First-principles data

crystal, case, functional, remark, result
gaseous Pd(CO)2, name: dicarbonylpalladium, binary-encounter-Bethe (BEB) theory on G0W0 levels//ωB97X-D3(BJ), not checked against measurements, electron collisional ionisation rate coefficient in a Maxwellian plasma with kT_e = 2 eV 6e-16 m³/s; electron collisional ionisation rate coefficient in a Maxwellian plasma with kT_e = 3 eV 3.8e-15 m³/s; electron collisional ionisation rate coefficient in a Maxwellian plasma with kT_e = 5 eV 2e-14 m³/s; electron collisional ionisation rate coefficient in a Maxwellian plasma with kT_e = 10 eV 9.1e-14 m³/s
gaseous Rh(PMe3), name: (trimethylphosphine)rhodium, binary-encounter-Bethe (BEB) theory on G0W0 levels//ωB97X-D3(BJ), not checked against measurements, electron collisional ionisation rate coefficient in a Maxwellian plasma with kT_e = 2 eV 2.7e-15 m³/s; electron collisional ionisation rate coefficient in a Maxwellian plasma with kT_e = 3 eV 1.3e-14 m³/s; electron collisional ionisation rate coefficient in a Maxwellian plasma with kT_e = 5 eV 5.4e-14 m³/s; electron collisional ionisation rate coefficient in a Maxwellian plasma with kT_e = 10 eV 2.1e-13 m³/s
gaseous Y(allyl)3, name: tris(allyl)yttrium, binary-encounter-Bethe (BEB) theory on G0W0 levels//ωB97X-D3(BJ), not checked against measurements, electron collisional ionisation rate coefficient in a Maxwellian plasma with kT_e = 2 eV 2e-15 m³/s; electron collisional ionisation rate coefficient in a Maxwellian plasma with kT_e = 3 eV 1.1e-14 m³/s; electron collisional ionisation rate coefficient in a Maxwellian plasma with kT_e = 5 eV 5.5e-14 m³/s; electron collisional ionisation rate coefficient in a Maxwellian plasma with kT_e = 10 eV 2.4e-13 m³/s
gaseous Ni(OH)(iPr-amd), "name: (N,N'-diisopropylacetamidinato)(hydroxo)nickel", binary-encounter-Bethe (BEB) theory on G0W0 levels//ωB97X-D3(BJ), not checked against measurements, electron collisional ionisation rate coefficient in a Maxwellian plasma with kT_e = 2 eV 8.1e-16 m³/s; electron collisional ionisation rate coefficient in a Maxwellian plasma with kT_e = 3 eV 6e-15 m³/s; electron collisional ionisation rate coefficient in a Maxwellian plasma with kT_e = 5 eV 3.8e-14 m³/s; electron collisional ionisation rate coefficient in a Maxwellian plasma with kT_e = 10 eV 2e-13 m³/s
gaseous Ti(NHtBu)(OMe)3, name: (tert-butylamido)trimethoxotitanium, binary-encounter-Bethe (BEB) theory on Hartree-Fock orbitals with an ωB97M-V threshold, not checked against measurements, electron collisional ionisation rate coefficient in a Maxwellian plasma with kT_e = 2 eV 5.4e-16 m³/s; electron collisional ionisation rate coefficient in a Maxwellian plasma with kT_e = 3 eV 4.3e-15 m³/s; electron collisional ionisation rate coefficient in a Maxwellian plasma with kT_e = 5 eV 3e-14 m³/s; electron collisional ionisation rate coefficient in a Maxwellian plasma with kT_e = 10 eV 1.7e-13 m³/s
gaseous Ti(NMe2)3, name: tris(dimethylamido)titanium, binary-encounter-Bethe (BEB) theory on Hartree-Fock orbitals with an ωB97M-V threshold, not checked against measurements, electron collisional ionisation rate coefficient in a Maxwellian plasma with kT_e = 2 eV 1.2e-15 m³/s; electron collisional ionisation rate coefficient in a Maxwellian plasma with kT_e = 3 eV 6.8e-15 m³/s
gaseous Al(OH)(Me-amd)2, "name: bis(N,N'-dimethylacetamidinato)(hydroxo)aluminium", binary-encounter-Bethe (BEB) theory on Hartree-Fock orbitals with an ωB97M-V threshold, not checked against measurements, electron collisional ionisation rate coefficient in a Maxwellian plasma with kT_e = 2 eV 1.3e-15 m³/s; electron collisional ionisation rate coefficient in a Maxwellian plasma with kT_e = 3 eV 7.8e-15 m³/s; electron collisional ionisation rate coefficient in a Maxwellian plasma with kT_e = 5 eV 4.3e-14 m³/s; electron collisional ionisation rate coefficient in a Maxwellian plasma with kT_e = 10 eV 2.2e-13 m³/s
gaseous Hf(NMe2), name: (dimethylamido)hafnium, binary-encounter-Bethe (BEB) theory on G0W0 levels//ωB97X-D3(BJ), not checked against measurements, electron collisional ionisation rate coefficient in a Maxwellian plasma with kT_e = 2 eV 3.5e-15 m³/s; electron collisional ionisation rate coefficient in a Maxwellian plasma with kT_e = 3 eV 1.4e-14 m³/s; electron collisional ionisation rate coefficient in a Maxwellian plasma with kT_e = 5 eV 5e-14 m³/s; electron collisional ionisation rate coefficient in a Maxwellian plasma with kT_e = 10 eV 1.6e-13 m³/s
gaseous Co(MeCp)(C4H6), name: (butadiene)(methylcyclopentadienyl)cobalt, binary-encounter-Bethe (BEB) theory on G0W0 levels//ωB97X-D3(BJ), not checked against measurements, electron collisional ionisation rate coefficient in a Maxwellian plasma with kT_e = 2 eV 1.4e-15 m³/s; electron collisional ionisation rate coefficient in a Maxwellian plasma with kT_e = 3 eV 8.3e-15 m³/s; electron collisional ionisation rate coefficient in a Maxwellian plasma with kT_e = 5 eV 4.5e-14 m³/s; electron collisional ionisation rate coefficient in a Maxwellian plasma with kT_e = 10 eV 2.1e-13 m³/s
gaseous Cr(CO)4(NMe3), name: tetracarbonyl(trimethylamine)chromium, binary-encounter-Bethe (BEB) theory on Hartree-Fock orbitals with an ωB97M-V threshold, not checked against measurements; its ionization threshold is unsure, electron collisional ionisation rate coefficient in a Maxwellian plasma with kT_e = 2 eV 7.6e-16 m³/s; electron collisional ionisation rate coefficient in a Maxwellian plasma with kT_e = 3 eV 4.4e-15 m³/s; electron collisional ionisation rate coefficient in a Maxwellian plasma with kT_e = 5 eV 2.5e-14 m³/s; electron collisional ionisation rate coefficient in a Maxwellian plasma with kT_e = 10 eV 1.4e-13 m³/s
gaseous CdH2, name: cadmium dihydride, binary-encounter-Bethe (BEB) theory on G0W0 levels//ωB97X-D3(BJ), not checked against measurements, electron collisional ionisation rate coefficient in a Maxwellian plasma with kT_e = 2 eV 1.7e-16 m³/s; electron collisional ionisation rate coefficient in a Maxwellian plasma with kT_e = 3 eV 1.4e-15 m³/s; electron collisional ionisation rate coefficient in a Maxwellian plasma with kT_e = 5 eV 8.4e-15 m³/s; electron collisional ionisation rate coefficient in a Maxwellian plasma with kT_e = 10 eV 4.1e-14 m³/s
gaseous BBr3(py), name: tribromo(pyridine)boron, binary-encounter-Bethe (BEB) theory on G0W0 levels//ωB97X-D3(BJ), not checked against measurements, electron collisional ionisation rate coefficient in a Maxwellian plasma with kT_e = 2 eV 1.1e-15 m³/s; electron collisional ionisation rate coefficient in a Maxwellian plasma with kT_e = 3 eV 8.4e-15 m³/s; electron collisional ionisation rate coefficient in a Maxwellian plasma with kT_e = 5 eV 4.8e-14 m³/s; electron collisional ionisation rate coefficient in a Maxwellian plasma with kT_e = 10 eV 2.2e-13 m³/s
gaseous VEt4, name: tetraethylvanadium, binary-encounter-Bethe (BEB) theory on G0W0 levels//ωB97X-D3(BJ), not checked against measurements, electron collisional ionisation rate coefficient in a Maxwellian plasma with kT_e = 2 eV 1e-15 m³/s; electron collisional ionisation rate coefficient in a Maxwellian plasma with kT_e = 3 eV 7.2e-15 m³/s; electron collisional ionisation rate coefficient in a Maxwellian plasma with kT_e = 5 eV 4.4e-14 m³/s; electron collisional ionisation rate coefficient in a Maxwellian plasma with kT_e = 10 eV 2.2e-13 m³/s
gaseous Fe(PF3), name: (trifluorophosphine)iron, binary-encounter-Bethe (BEB) theory on Hartree-Fock orbitals with an ωB97M-V threshold, not checked against measurements; a ground state's spin is unsure, electron collisional ionisation rate coefficient in a Maxwellian plasma with kT_e = 2 eV 1.2e-15 m³/s; electron collisional ionisation rate coefficient in a Maxwellian plasma with kT_e = 3 eV 5e-15 m³/s
gaseous Ti(OEt)3, name: triethoxotitanium, binary-encounter-Bethe (BEB) theory on G0W0 levels//ωB97X-D3(BJ), not checked against measurements, electron collisional ionisation rate coefficient in a Maxwellian plasma with kT_e = 2 eV 7.3e-16 m³/s; electron collisional ionisation rate coefficient in a Maxwellian plasma with kT_e = 3 eV 5.5e-15 m³/s; electron collisional ionisation rate coefficient in a Maxwellian plasma with kT_e = 5 eV 3.5e-14 m³/s; electron collisional ionisation rate coefficient in a Maxwellian plasma with kT_e = 10 eV 1.8e-13 m³/s
gaseous BH(CO), name: carbonylhydridoboron, binary-encounter-Bethe (BEB) theory on G0W0 levels//ωB97X-D3(BJ), not checked against measurements, electron collisional ionisation rate coefficient in a Maxwellian plasma with kT_e = 2 eV 1.6e-16 m³/s; electron collisional ionisation rate coefficient in a Maxwellian plasma with kT_e = 3 eV 1.1e-15 m³/s; electron collisional ionisation rate coefficient in a Maxwellian plasma with kT_e = 5 eV 6.9e-15 m³/s; electron collisional ionisation rate coefficient in a Maxwellian plasma with kT_e = 10 eV 3.6e-14 m³/s